Relaxed structures from a DFT study of Ga on Al's site near the interface of amorphous Al2O3 on amorphous In3GaZn2O8

They can include metastable forms and reference structures, such as a clean host or a free molecule. Learned potentials proposed many of the starting structures, and made any amorphous part.

A periodic cell (Al103Ga21In60O316Zn40), relaxed in HSE06:
540
Lattice="11 11 0 -11 11 0 0 0 26.1985" pbc="T T T"
O -3.462 9.468 0.248
O 7.532 9.454 0.247
O 0.329 10.056 0.201
O 0.331 21.057 0.201
In -2.755 3.514 0.395
In -2.741 14.511 0.386
In 2.584 3.755 0.65
O -5.463 7.188 0.621
O 5.542 7.173 0.622
In 2.587 14.753 0.66
Zn -4.086 11.227 0.792
Zn 6.919 11.214 0.801
Zn -7.4 11.338 0.764
Zn 3.586 11.342 0.764
O -1.75 5.157 1.028
Ga -5.25 5.306 1.047
O -1.76 16.163 1.028
Ga -5.253 16.29 1.047
In 3.472 7.461 1.086
O 1.318 7.706 1.129
In -1.617 9.087 1.079
O -5.007 14.197 1.142
O 5.994 14.179 1.139
In 3.465 18.465 1.092
O 1.31 18.703 1.134
In -1.623 20.081 1.085
O 3.874 5.219 1.417
In 0.107 6.005 1.405
O 3.879 16.22 1.416
In 0.101 17.001 1.416
Zn 0.061 2.415 1.6
Zn 0.07 13.402 1.611
O -1.81 2.253 1.713
O -7.726 9.672 1.744
O 3.276 9.674 1.741
O -1.804 13.25 1.708
Zn -9.664 9.707 1.943
Zn 1.338 9.7 1.943
O -7.691 13.033 1.914
O 3.313 13.032 1.92
O 1.055 3.977 2.262
O 1.059 14.964 2.272
O -1.523 7.481 2.402
O -5.136 11.128 2.431
O 5.876 11.12 2.445
O -1.535 18.48 2.411
O -2.125 10.488 2.588
O 8.869 10.486 2.589
O -10.13 11.793 2.567
O 0.885 11.786 2.576
Zn -2.517 5.715 2.727
Zn -2.53 16.715 2.729
O -4.459 5.665 2.757
In -5.634 13.127 2.776
In 5.371 13.122 2.785
O -4.472 16.663 2.765
O -7.081 7.264 3.145
O 3.928 7.273 3.142
Zn 4.155 5.179 3.419
Zn 4.146 16.175 3.42
Zn -2.102 2.699 3.547
Ga -0.654 11.08 3.504
Ga 10.343 11.08 3.503
Ga -8.641 12.527 3.464
Ga 2.369 12.529 3.48
Zn -2.11 13.701 3.539
O 0.595 6.501 3.609
In -6.727 9.434 3.575
O 0.269 9.433 3.634
In 4.285 9.448 3.565
O 0.585 17.488 3.604
O 0.265 20.432 3.633
O -1.538 4.487 4.03
O -3.827 12.955 3.95
O 7.176 12.959 3.961
O -1.548 15.486 4.024
Ga -0.775 7.729 4.108
Ga -0.784 18.719 4.116
O -4.848 8.926 4.184
O 6.149 8.936 4.22
In -3.728 10.695 4.153
In 7.283 10.695 4.17
O -6.258 14.502 4.19
O 4.755 14.511 4.193
In 0.672 4.439 4.306
Zn 2.343 7.102 4.296
O -7.477 11.332 4.29
O 3.573 11.358 4.29
In 0.667 15.425 4.312
Zn 2.328 18.092 4.295
O -0.966 1.454 4.629
In -4.545 6.904 4.585
In 6.452 6.907 4.597
O -0.947 12.471 4.615
O 2.692 5.266 4.834
O 2.687 16.261 4.836
O 1.784 2.576 4.866
O 1.796 13.572 4.887
O -2.437 7.14 5
O -2.443 18.131 5.011
O -8.036 8.684 5.234
O 2.967 8.709 5.224
Zn 1.204 9.482 5.388
Zn 1.204 20.473 5.379
O -2.17 10.17 5.602
O 8.832 10.152 5.621
In -4.671 13.874 5.619
In 6.346 13.896 5.628
O -4.11 5 5.688
O -4.132 15.989 5.689
O -0.146 8.1 5.891
O -0.138 19.082 5.888
Zn -6.665 11.492 6.044
O -4.648 11.477 5.987
Zn 4.382 11.517 6.046
O 6.414 11.511 6.031
In -2.008 4.981 6.063
In -2.024 15.971 6.058
In 3.145 3.86 6.197
In 3.152 14.871 6.21
O 0.138 4.86 6.289
O -5.795 6.946 6.277
O 5.185 6.944 6.278
O 0.124 15.849 6.281
Zn 1.173 1.568 6.482
In -1.817 12.041 6.49
In 9.132 12.028 6.505
Zn 1.191 12.598 6.533
O -6.461 13.377 6.611
O 4.559 13.396 6.624
O -2.863 2.957 6.787
In -2.101 8.406 6.832
O -2.872 13.935 6.753
O -9.802 10.643 6.864
O 1.171 10.663 6.865
In -2.093 19.395 6.862
Zn 0.406 6.583 7.061
In -7.094 8.244 7.127
In 3.923 8.285 7.113
Zn 0.392 17.563 7.064
Zn -5.103 5.477 7.323
Zn -5.139 16.462 7.312
O -0.388 2.016 7.45
O -0.379 13.043 7.493
O -1.624 6.422 7.641
O -6.67 10.279 7.611
O 4.354 10.313 7.61
O -1.641 17.393 7.642
O 2.144 2.796 7.724
O 1.814 7.783 7.844
O 2.157 13.83 7.755
O 1.813 18.742 7.866
O -3.793 8.743 7.986
O 7.193 8.748 7.985
In -4.541 10.753 7.995
In 6.48 10.774 8.042
O 4.184 4.692 8.09
O 4.206 15.716 8.081
Ga 0.953 9.478 8.221
Ga 0.947 20.449 8.207
O -2.618 11.551 8.402
O 8.397 11.576 8.471
In -6.984 13.523 8.698
In 4.035 13.542 8.71
O -0.79 20.076 8.742
O -0.792 9.155 8.804
O -4.133 4.832 8.932
O -5.032 12.706 8.925
In -3.205 13.757 8.851
In 7.809 13.806 8.888
O -4.166 15.813 8.926
In 0.383 2.965 9.05
O 5.986 12.732 8.972
In 0.381 14 9.116
O -6.601 8.014 9.225
O 4.382 8.057 9.219
Zn -2.33 5.617 9.257
Zn -2.35 16.585 9.257
O -1.561 14.826 9.718
O -1.485 3.877 9.756
Zn 2.334 7.548 9.787
O -9.16 9.641 9.822
O 1.861 9.659 9.825
Zn 2.255 18.509 9.825
In 6.565 8.15 9.878
In -4.428 8.154 9.878
In -7.027 10.087 9.854
In 3.996 10.126 9.865
In 4.874 5.182 10.049
O -7.703 12.057 10.004
O 3.3 12.079 9.999
In 4.8 16.242 10.042
O -4.919 10.181 10.176
O 6.107 10.174 10.198
In -1.71 11.076 10.193
O -0.099 1.322 10.346
Ga -0.824 8.063 10.347
In 9.227 11.179 10.318
O -0.099 12.294 10.333
Ga -0.86 19.071 10.326
O 1.792 3.671 10.375
O -2.477 7.209 10.425
O 1.795 14.776 10.4
O -2.499 18.196 10.409
O 0.565 6.916 10.567
Zn -9.465 11.42 10.662
Zn 1.552 11.436 10.673
O -6.383 14.247 10.717
O 4.6 14.298 10.722
O 0.512 17.931 10.656
Zn -5.031 12.607 10.926
O -3.022 12.662 10.888
O 8.003 12.819 10.945
O 3.234 6.308 11.018
Zn 5.984 12.762 10.976
O -4.994 6.523 11.135
O 5.999 6.525 11.144
O 3.193 17.327 11.057
O -1.136 9.509 11.54
O -1.175 20.536 11.518
Ga -7.997 13.746 11.569
Ga 2.966 13.816 11.572
In 1.463 5.288 11.668
In -1.671 3.129 11.912
In -1.806 13.978 11.886
In 1.395 16.337 11.864
O -7.293 9.525 12.014
O 3.709 9.53 12.008
Zn -3.151 6.437 12.169
Zn -3.149 17.413 12.155
In -6.523 7.484 12.293
In 4.465 7.479 12.309
O -8.901 12.307 12.322
O 2.094 12.348 12.319
O -0.18 15.007 12.435
O -0.148 4.379 12.612
O -3.043 4.576 12.639
O -3.082 15.547 12.609
O -4.79 8.56 12.734
O 6.191 8.56 12.733
O -5.691 12.228 12.689
O 5.349 12.246 12.7
O 2.839 4.116 12.809
Zn -5.518 10.34 12.824
Zn 5.497 10.354 12.798
O 2.885 15.137 12.851
O -0.966 1.509 13.263
Ga -1.098 8.95 13.327
O -0.999 12.426 13.31
Ga -1.095 19.966 13.303
O -2.34 7.595 13.538
O -2.337 18.603 13.501
Ga 0.849 1.408 13.622
In 2.434 9.431 13.643
Ga 0.823 12.44 13.603
O 0.605 8.264 13.661
In -8.556 9.414 13.658
O 0.598 19.364 13.733
O 3.363 7.531 14.017
O 0.864 16.668 14.017
O 3.402 18.509 14.007
Ga -5.146 13.047 14.219
Ga 5.906 13.054 14.226
O -5.38 14.889 14.228
O 5.679 14.898 14.248
Al -0.064 15.214 14.164
Al -3.482 4.228 14.31
Al 0.065 4.248 14.346
Al -3.538 15.214 14.28
Zn 3.764 4.472 14.379
Zn 3.841 15.479 14.385
O 1.291 10.917 14.541
O -3.335 13.42 14.455
O 7.709 13.437 14.496
In -3.903 8.531 14.62
In 7.104 8.536 14.598
O -9.692 10.907 14.562
O -4.681 10.476 14.695
O 6.356 10.491 14.671
O 0.922 13.877 14.742
O 0.907 2.79 14.798
O 1.269 5.421 14.806
O -1.578 9.942 14.834
O 9.419 9.962 14.812
O -1.576 15.489 15.039
Al 0.71 18.082 14.961
O -1.528 4.516 15.082
Ga 0.784 7.152 15.122
In -1.887 12.101 15.209
In 9.146 12.107 15.211
O -3.726 5.686 15.403
O -3.757 16.686 15.359
O -7.96 9.363 15.723
O 3.099 9.443 15.688
O 3.996 5.798 15.875
Al -7.381 7.621 15.859
Al 3.661 7.685 15.882
O 5.606 7.687 15.928
O -5.787 12.588 15.942
O 5.243 12.587 15.938
O 4.033 16.766 15.923
Al -2.063 16.959 15.947
O -0.839 18.261 15.854
Al -2.047 5.945 16.019
O -0.88 7.288 15.965
O -5.402 7.678 15.956
O 1.896 17.875 16.215
O 2.957 3.532 16.283
Al -9.202 10.501 16.27
Al 1.818 10.532 16.253
Al -4.884 11.083 16.314
Al 6.147 11.079 16.294
O 2.995 14.53 16.289
Al -1.268 19.974 16.301
Al -5.251 5.857 16.421
Al 5.713 5.853 16.386
Al -1.289 9.01 16.354
Al 2.236 5.239 16.543
O 1.976 7.114 16.487
Al 1.202 13.649 16.508
Al 1.207 2.615 16.578
O 8.042 8.497 16.613
O -2.984 8.557 16.642
O -0.654 2.026 16.725
O -0.64 13.076 16.682
Al 2.357 16.192 16.704
O -3.196 11.431 16.788
O 7.825 11.412 16.789
O 0.276 9.739 16.927
O -8.948 12.111 16.882
O 2.034 12.148 16.869
O 0.261 20.709 16.941
Al -6.519 13.894 16.963
Al 4.522 13.874 16.966
O 0.629 15.323 17.037
O 0.545 4.265 17.108
O -5.304 15.194 17.219
O 5.708 15.189 17.25
Al -1.245 3.56 17.433
O -5.542 9.86 17.406
O 5.491 9.871 17.388
Al -1.248 14.593 17.391
Al -4.508 8.29 17.507
Al 6.494 8.278 17.49
O -2.13 16.174 17.533
O -2.138 5.149 17.594
O -2.985 13.909 17.83
O -7.171 7.752 17.874
O 3.948 7.781 17.893
O 8.007 13.884 17.853
O -4.403 6.427 17.977
O -4.399 17.414 17.95
Al -3.765 4.45 18.143
Al -3.767 15.483 18.101
O -8.442 10.246 18.231
O 2.581 10.268 18.202
O 2.488 5.307 18.345
Al -3.107 12.254 18.346
Al -6.944 9.406 18.357
Al 4.088 9.439 18.354
Al 7.901 12.225 18.351
O -6.826 13.042 18.459
O 4.185 13.035 18.457
O 2.518 16.312 18.456
Al 0.823 9.63 18.661
Al -8.478 12.123 18.716
Al 2.522 12.142 18.706
Al 0.804 20.623 18.682
O 1.395 2.558 18.775
Al 2.674 6.971 18.829
O 1.406 13.585 18.795
Al 1.083 4.386 19.034
Al 2.679 17.97 18.959
Al 1.074 15.384 19.081
O -0.84 3.486 19.225
O 1.312 8.024 19.173
O 6.784 8.559 19.244
O -0.873 9.113 19.247
O -4.553 11.634 19.164
O 6.448 11.623 19.174
O -0.821 14.507 19.182
O 1.297 19.005 19.17
O -4.226 8.563 19.26
O -0.874 20.103 19.285
O -1.69 11.901 19.354
O 9.306 11.888 19.375
O 0.016 5.766 19.451
O 0.772 11.22 19.549
Al -0.133 12.866 19.531
O 0.009 16.766 19.454
Al -0.138 1.856 19.55
O -10.242 11.207 19.575
Al -3.82 6.832 19.701
Al -3.82 17.829 19.682
O -3.548 4.773 19.89
Al -1.593 5.061 19.94
Al -0.357 7.456 19.896
O -3.536 15.772 19.86
Al -1.601 16.058 19.949
Al -0.369 18.451 19.914
O -2.105 6.833 20.015
Al -5.952 12.577 19.965
Al 5.054 12.574 19.973
O -2.109 17.827 20.029
O -6.506 9.392 20.147
O 4.502 9.413 20.139
Al -1.544 10.37 20.248
Al -4.656 10.029 20.291
Al 6.349 10.019 20.29
Al 9.456 10.366 20.272
O -7.675 11.903 20.402
O 3.321 11.914 20.401
O 3.398 6.796 20.467
O 3.404 17.802 20.554
O 1.828 4.309 20.855
O -5.097 6.43 20.893
O 5.899 6.425 20.865
O 1.813 15.331 20.903
O -5.121 13.874 20.962
O 5.876 13.869 20.978
O -3.054 10.236 21.055
O 7.942 10.225 21.067
Al 4.774 7.795 21.244
O 0.43 1.914 21.279
Al -6.206 7.804 21.298
O 0.425 12.916 21.268
Al -4.901 15.675 21.315
Al 6.106 15.672 21.333
Al 0.932 11.203 21.45
O -5.457 11.409 21.384
O 5.538 11.406 21.389
Al -7.238 10.513 21.482
Al 3.77 10.523 21.475
Al -10.076 11.202 21.478
O -1.209 4.672 21.629
Al 2.909 5.525 21.574
O 0.096 7.466 21.618
O -8.949 9.841 21.56
O 2.061 9.846 21.552
O -1.199 15.653 21.629
Al 2.911 16.52 21.65
O 0.115 18.446 21.627
O -0.612 10.421 21.722
O 10.379 10.422 21.751
O 6.115 8.822 21.948
O -4.874 8.839 21.969
Al 1.355 3.126 22.069
Al 1.347 14.113 22.085
O 4.323 4.614 22.194
O 4.326 15.6 22.229
Al -4.528 12.728 22.293
Al 6.477 12.71 22.305
Al 1.662 8.163 22.364
Al 1.663 19.169 22.392
Al 0.062 5.781 22.502
Al 0.073 16.77 22.517
O 3.584 8.241 22.56
O -7.412 8.28 22.589
Al -3.475 9.606 22.644
Al 7.505 9.588 22.647
O 1.841 6.308 22.744
O -2.865 13.312 22.689
O 8.135 13.31 22.694
O -3.856 4.869 22.846
O -3.855 15.87 22.827
O 1.846 17.32 22.804
Al -2.211 4.119 22.98
O -8.266 13.446 23.011
O 2.73 13.425 23.015
Al -2.212 15.115 22.979
O 0.599 4.063 23.312
O -7.049 10.941 23.287
O 3.946 10.919 23.289
O 0.605 15.058 23.328
Al -0.581 10.002 23.415
O -10.005 11.432 23.438
O 0.982 11.422 23.428
Al -0.605 20.993 23.436
O -2.061 8.915 23.456
Al -6.888 14.44 23.509
Al 4.112 14.408 23.523
O -2.077 19.904 23.466
O -3.995 11.106 23.564
O 6.992 11.091 23.56
O -5.447 13.416 23.682
O 5.553 13.392 23.696
O -1.221 5.904 23.762
O 0.708 8.807 23.849
O -1.225 16.898 23.758
Al -8.375 11.888 23.878
Al 2.614 11.861 23.872
O 0.696 19.812 23.861
O 4.955 6.421 24.125
O -6.034 6.452 24.112
Al -4.488 5.777 24.248
Al -6.901 7.918 24.216
Al 4.097 7.894 24.192
Al -2.499 12.495 24.244
Al -4.492 16.76 24.238
Al -5.618 10.817 24.332
Al 5.379 10.797 24.333
Al 8.52 12.517 24.255
Al -1.795 7.398 24.404
Al -1.802 18.386 24.411
O -1.683 3.366 24.598
O -1.203 11.318 24.551
O 9.799 11.321 24.56
O -1.682 14.366 24.597
O -3.489 7.137 24.833
O -5.66 9.117 24.812
O 5.342 9.091 24.795
O -3.494 18.115 24.834
Al 0.057 3.829 24.948
Al 0.054 14.822 24.961
Al 0.509 0.591 25.342
O 2.779 8.045 25.337
Al 0.498 11.588 25.345
O -7.012 14.4 25.297
O 3.989 14.381 25.307
O 2.774 19.055 25.349
O 2.318 11.607 25.546
O -4.415 4.646 25.606
Al 0.978 8.405 25.61
O -8.672 11.62 25.552
O -3.564 12.792 25.645
O 7.437 12.786 25.645
Al -5.334 13.597 25.585
Al 5.66 13.562 25.597
O -4.42 15.615 25.586
Al 0.971 19.406 25.621
O 0.42 2.309 25.841
O -0.782 7.781 25.788
Al -4.498 8.224 25.814
Al 6.499 8.208 25.81
O 5.166 11.744 25.826
O -5.833 11.77 25.818
O 0.417 13.302 25.848
O -0.79 18.778 25.792
O 1.009 4.917 25.964
O 1.005 15.91 25.978
